VASP (mBJ) run on 20 µm, 6.83 × 10¹⁵ cm⁻³ doped 4H-BP epilayer (remark: an upper limit) finished: log₁₀ J_tun at breakdown = -20 A/cm²
VASP (PBE) run on 0.8 µm of (GeSi)(Si), doped to 2e15 cm⁻³ (remark: an upper limit) finished: log₁₀ J_tun at breakdown = -20 A/cm²
VASP (PBE) run on 40 µm, 2 × 10¹⁵ cm⁻³ doped 4H-SiC epilayer (remark: an upper limit) finished: log₁₀ J_tun at breakdown = -20 A/cm²
VASP (PBE) run on 0.65-micron-thick AlP with 1E15/cm³ doping (remark: an upper limit) finished: log₁₀ J_tun at breakdown = -20 A/cm²
VASP (PBE) run on layer of wurtzite-phase BN 10 micrometres thick containing 2 × 10¹⁵ dopants per cubic centimetre (remark: an upper limit) finished: log₁₀ J_tun at breakdown = -20 A/cm²
VASP (PBE) run on 6 µm of 3C-C, doped to 5e16 cm⁻³ (remark: an upper limit) finished: log₁₀ J_tun at breakdown = -20 A/cm²
VASP (PBE) run on 1.4-micron-thick Ga₄AsP₃ with 1E15/cm³ doping (remark: an upper limit) finished: log₁₀ J_tun at breakdown = -20 A/cm²
VASP (mBJ) run on layer of GaP 1.4 micrometers thick with 1.5 × 10¹⁶ dopants per cubic centimeter (remark: an upper limit) finished: log₁₀ J_tun at breakdown = -20 A/cm²
band-to-band tunnelling in the simulated diode, from HSE06-matched PBE bands run on 1.4 µm of Ga2AsP, doped to 1e15 cm⁻³ (remark: an upper limit) finished: log₁₀ J_tun at breakdown = -20 A/cm²
band-to-band tunnelling in the simulated diode, from HSE06-matched PBE bands run on 1.5-micron-thick Al₃InAsP₃ with 1E15/cm³ doping (remark: an upper limit) finished: log₁₀ J_tun at breakdown = -20 A/cm²
band-to-band tunnelling in the simulated diode, from HSE06-matched PBE bands run on layer of AlGaAs₂ 0.5 micrometers thick with 5 × 10¹⁶ dopants per cubic centimeter finished: log₁₀ J_tun at breakdown = -16.6 A/cm²
VASP (mBJ) run on layer of GaInP₂ 0.95 micrometers thick with 3 × 10¹⁶ dopants per cubic centimeter (remark: an upper limit) finished: log₁₀ J_tun at breakdown = -20 A/cm²
band-to-band tunnelling in the simulated diode, from HSE06-matched PBE bands run on 0.8-micron-thick In₄AsP₃ with 1E15/cm³ doping finished: log₁₀ J_tun at breakdown = -5.83 A/cm²
VASP (PBE) run on 1.15-micron-thick GeSi with 1E15/cm³ doping (remark: an upper limit) finished: log₁₀ J_tun at breakdown = -20 A/cm²
VASP (PBE) run on 1.04-micron-thick AlAs with 5E15/cm³ doping (remark: an upper limit) finished: log₁₀ J_tun at breakdown = -20 A/cm²
Quantum ESPRESSO (PBE) run on 20 µm of 2H-BAs, doped to 3.7e15 cm⁻³ (remark: an upper limit) finished: log₁₀ J_tun at breakdown = -20 A/cm²
VASP (mBJ) run on 0.95-micron-thick Ga₄As₃P with 1E15/cm³ doping (remark: an upper limit) finished: log₁₀ J_tun at breakdown = -20 A/cm²
Band-to-band tunnelling model with HSE06 gap and PBE momentum matrix elements run on layer of wurtzite-phase GaN 40 micrometres thick containing 2 × 10¹⁵ dopants per cubic centimetre (remark: an upper limit) finished: log₁₀ J_tun at breakdown = -20 A/cm²
VASP (mBJ) run on 1.5-micron-thick AlGa₃As₂P₂ with 1E15/cm³ doping (remark: an upper limit) finished: log₁₀ J_tun at breakdown = -20 A/cm²
Band-to-band tunnelling model with HSE06 gap and PBE momentum matrix elements run on 10-µm-thick zinc-blende AlN drift layer with a doping concentration of 2×10¹⁵ cm⁻³ finished: log₁₀ J_tun at breakdown = -17.3 A/cm²
Band-to-band tunnelling model with HSE06 gap and PBE momentum matrix elements run on 20 µm of 3C-BN, doped to 2e15 cm⁻³ (remark: an upper limit) finished: log₁₀ J_tun at breakdown = -20 A/cm²
VASP (PBE) run on 3-micron-thick Al₃InP₄ with 1E15/cm³ doping (remark: an upper limit) finished: log₁₀ J_tun at breakdown = -20 A/cm²